DFT results

When a Si monovacancy in the vicinity of the Si₀.₇₅Ge₀.₂₅(001)/SiO₂ interface with Si₀.₇₅Ge₀.₂₅ biaxially strained to the Si lattice parameter (Si₀.₇₅Ge₀.₂₅ side of interface 1, d = 5.0 Å, NN = 1 Ge + 3 Si) is calculated with r²SCAN (remark: one site in one model; shallow levels aren't counted; a nearby site is lower; a lower state of another sort isn't counted), the lowest-energy charge state with the Fermi level at the Si₀.₇₅Ge₀.₂₅ valence band edge is 0.00 e and the stable charge state at the CBM of Si₀.₇₅Ge₀.₂₅ is -2 e.